{"formula": "N in bcc Mo (at the Σ7 (321)[-111] STGB)", "case": "solute coverage 1.08 atoms/nm²", "xc": "r2SCAN meta-GGA", "remark": "this method missed its lab check", "segregation energy at the most stable site, relative to the most stable site in bulk Mo (negative = bound) [eV]": -1.74}